Calculated properties

monoclinic ordered Sn$_{0.5}$Ge$_{0.5}$SSe (space group Pm) by PBE+D3(BJ) → volume 22.4 Å³/atom
tetragonal CoFe$_{4}$ (space group I4/m) by MEAM (force field) → volume 11.7 Å³/atom